First-principles data

We ran r²SCAN+rVV10//rev-vdW-DF2 on C2H4 on Si-terminated Mo3Si(110) (remark: the same calculation in rev-vdW-DF2 missed its lab check) and found that its energy of adsorption (negative = exothermic) is -0.88 eV and its energy of formation from CH4(g) and H2(g) is 1.74 eV.
When adsorbed H2Se on bare W(110) (molecular adsorption, coverage 0.88 nm⁻²) is calculated with r²SCAN+rVV10 (remark: at best metastable, as a reacted form is lower in r2SCAN+rVV10), the total Bader charge summed over the adsorbate atoms, net of nuclear charge is -0.14 e and the Δφ upon adsorption is -0.66 eV.
We ran ωB97M-V//PBE0-D3(BJ) on the gas-phase reaction Mn(CO)4 → Mn(CO)3 + CO (remark: this method missed its lab check; the functionals disagree widely; a ground state's spin is unsure) and found that its BDE at 298 K is 103.0 kJ/mol, its ΔG_r at 298 K and 1 bar is 50 kJ/mol, its ΔG_r at 500 K and 1 bar is 13 kJ/mol and its ΔG_r at 700 K and 1 bar is -24 kJ/mol.
We ran HSE06 on Os at the Ga position in Ga1 In1 O4 Zn1 (space group P2/m) (cation-ordered cell, M = 2 μB at charge +1, M = 3 μB at charge 0) (remark: a lower electronic state was found; such values missed their lab check) and found that its ΔE_rel at q = +1, initial geometry q = 0 is 1.26 eV, its electron–phonon coupling strength (Huang–Rhys factor) in charge state +1, from the geometry of charge state 0 is 30, its accepting-mode phonon energy ħΩ for charge state +1, along the +1/0 configuration coordinate is 39 meV, its accepting-mode phonon energy ħΩ for charge state 0, along the +1/0 configuration coordinate is 30 meV and its PL band width W(0 K) for hole capture by the 0 state is 0.50 eV.
When a surface Ti atom (bonded to 5 N, and to O of the adsorbate; 0.1 Å below the adsorbate-free surface's top heavy atom; one of 2 alike) beside intact adsorbed MeSO3H on bare TiN(100) (coverage 0.86 per nm²) is calculated with RPBE ΔSCF on r²SCAN+rVV10 geometries (remark: its lab check passed, but had no case like this; at best metastable, as a reacted form is lower), the ΔE_B(Ti 2p3/2) relative to the substrate line is 0.04 eV.
When one Ag atom on free-standing monolayer 1H-MoS2 with two neighbouring empty S columns (where it lands) is calculated with r²SCAN+rVV10 (remark: this method missed its lab check), the absolute out-of-plane displacement from the sheet mid-plane is 2.19 Å.
When the aqueous cleavage of the Si-Si bond of SiH(OH)-SiH2 in the ring SiH(OH)(SiH2)4 (a cluster model of amorphous silicon) by HF (associative attack at 1 molar etchant, with 3 more water molecules included explicitly) is calculated with ωB97M-V/SMD//B3LYP-D4 (remark: this method missed its lab check), the G_rel of the reactant complex (RC) at 25 °C, with the infinitely separated reactants set to zero is 19.3 kJ/mol, the ΔG_TS1 vs. isolated reactants (Si–F bond making plus 2 H transfers, T = 25 °C) is 54.3 kJ/mol, the relative free energy ΔG of the adduct IM1 at 25 °C (separated reactants taken as zero) is 48.1 kJ/mol, the Gibbs free energy of TS2 (Si–Si bond cleavage) relative to the separated reactants at 25 °C is 66.1 kJ/mol, the relative Gibbs energy ΔG of INT2 (bond cleaved, incoming group bound to the central atom, 25 °C, separated reactants as zero) is 52.2 kJ/mol and the product-complex free energy at 25 °C, referenced to the free reactants is -99.7 kJ/mol.
We ran ωB97M-V//PBE0-D3(BJ) on the gas-phase reaction Ba(nacnac)2 → Ba(nacnac) + nacnac (nacnac: N,N'-dimethyl-2,4-pentanediiminato) (remark: not checked against measurements) and found that its BDE at 298 K is 375.1 kJ/mol, its ΔG_r at 298 K and 1 bar is 315 kJ/mol, its ΔG_r at 500 K and 1 bar is 272 kJ/mol and its ΔG_r at 700 K and 1 bar is 229 kJ/mol.
When the reaction SiH3* + H* → SiH2* + H2(g) (elimination from an adsorbed fragment; the group's H leaves with the other site's H) at two bonded surface atoms (Ge-SiH3 and Ge-H) on otherwise H-passivated Si(110) surface (1.25 nm² surface cell) is calculated with r²SCAN+rVV10 (remark: not checked against measurements; may be too high, as the path was followed without spin), the ΔE‡ is 2.28 eV.
We ran ωB97M-V//ωB97X-D3(BJ) on gaseous CClI2 (name: chlorodiiodomethyl radical) (remark: not checked against measurements) and found that its vertical IP is 7.76 eV, its vertical EA is 1.19 eV, its adiabatic EA is 2.27 eV and its vertical detachment energy (VDE) of the anion is 3.13 eV.
When an ordered monolayer of the thiol C7H8S (R-SH → RS* + H*, R = benzyl, H* on a surface anion) on bare Cu2O(111) is calculated with optB88-vdW on rev-vdW-DF2 geometries (remark: this kind of calculation missed its lab check; a non-stoichiometric surface may be more stable; at one density or more, the molecules pull a cation off the surface, and may etch it; at one density or more, includes a rearrangement of the surface), the grafting density σ with the lower energy per molecule (tested at 3.23 and 4.84) is 3.23 molecules/nm².
When the polar Pca2₁ phase of ZrO2 with 3.12 cat.% Zn and compensating vacancies on 1.56% of O sites ((001)-oriented film, ε = 0% (biaxial), one Zr31ZnO63 special quasirandom structure, monodomain, x1 along the long cell axis, x3 along P referenced to fluorite) is calculated with r²SCAN+rVV10 (remark: not checked against measurements), the stiffness coefficient C11 is 351 GPa, the stiffness coefficient C22 is 370 GPa, the stiffness coefficient C33 is 370 GPa, the stiffness coefficient C23 is 124 GPa, the stiffness coefficient C13 is 107 GPa and the stiffness coefficient C12 is 136 GPa.